DFT results

[r2SCAN+rVV10 with HSE06 band edges] orthorhombic Ag3PSe4 (110) on an orthorhombic TiP2S6 (110) substrate: valence offset (film less substrate) = 1.29 eV, conduction offset (film less substrate) = 0.289 eV